At the r2SCAN shifted to the HSE06 gap level, Ce2Te7O17Br2 (space group P2/c) shows an index of refraction for 589 nm light polarized perpendicular to the bc-plane of 2.25, an index of refraction along c at a wavelength of 589 nm of 2.28 and a n (E ∥ b, λ = 589 nm) of 2.32.
At the r2SCAN+rVV10 shifted to the HSE06 gap level, rhombohedral AcHI₂ (space group R3m, rhombohedral) shows a refractive index for 589 nm light polarised normal to the c axis of 2.23 and an index of refraction along c at a wavelength of 589 nm of 2.22.
According to r2SCAN+rVV10 shifted to the HSE06 gap, monoclinic SrNaRbCl₄ (space group P2₁/m, monoclinic) has a n (E ∥ b, λ = 589 nm) of 1.60, a 589 nm refractive index along an indicatrix axis inclined at 20° to a of 1.61 and a n(589 nm) at 32° from c of 1.62.
At the r2SCAN shifted to the HSE06 gap level, orthorhombic ScNa₂SbS₄ (space group Imma, orthorhombic) shows a na(589 nm) of 2.98, a n (E ∥ b, λ = 589 nm) of 3.06 and an index of refraction along c at a wavelength of 589 nm of 3.06.
As measured, SnO (P4/nmm) has a refractive index of 2.78 (at 589 nm). According to r2SCAN+rVV10 shifted to the HSE06 gap, orthorhombic SnO (space group Pmn2₁, orthorhombic) has a na(589 nm) of 3.02, a n (E ∥ b, λ = 589 nm) of 2.58 and an index of refraction along c at a wavelength of 589 nm of 2.58.
According to r2SCAN shifted to the HSE06 gap, trigonal Np₂PaK₃O₉ (space group P3̄m1, trigonal) has a refractive index for 589 nm light polarised normal to the c axis of 2.09 and an index of refraction along c at a wavelength of 589 nm of 2.08.
According to r2SCAN+rVV10 shifted to the HSE06 gap, triclinic C₁₅H₁₇N₃O₃ (space group P1̄, triclinic) has a 589 nm refractive index along an indicatrix axis inclined at 22° to a of 1.66, a n(589 nm) at 34° from c of 1.72 and a n (λ = 589 nm, E at 56° to b) of 1.90.
At the r2SCAN shifted to the HSE06 gap level, rhombohedral LuTlS₂ (space group R3̄m, rhombohedral) shows a refractive index for 589 nm light polarised normal to the c axis of 2.74 and an index of refraction along c at a wavelength of 589 nm of 2.86.
According to r2SCAN shifted to the HSE06 gap, monoclinic AlZnF₅ (space group C2/c, monoclinic) has a n (E ∥ b, λ = 589 nm) of 1.41, an index of refraction for 589 nm light polarized perpendicular to the bc-plane of 1.42 and an index of refraction along c at a wavelength of 589 nm of 1.43.
At the r2SCAN+U+rVV10 shifted to the HSE06 gap level, Fr2VCl6 (space group I4/mmm) shows a refractive index for 589 nm light polarised normal to the c axis of 1.97 and an index of refraction along c at a wavelength of 589 nm of 1.93.
At the r2SCAN shifted to the HSE06 gap level, hexagonal La₃TcO₉B (space group P6₃, hexagonal) shows a refractive index for 589 nm light polarised normal to the c axis of 2.17 and an index of refraction along c at a wavelength of 589 nm of 2.28.
According to r2SCAN+rVV10 shifted to the HSE06 gap, monoclinic SnSbBS₄ (space group P2₁, monoclinic) has a n(589 nm, E ⊥ ab) of 2.82, a na(589 nm) of 2.99 and a n (E ∥ b, λ = 589 nm) of 3.36.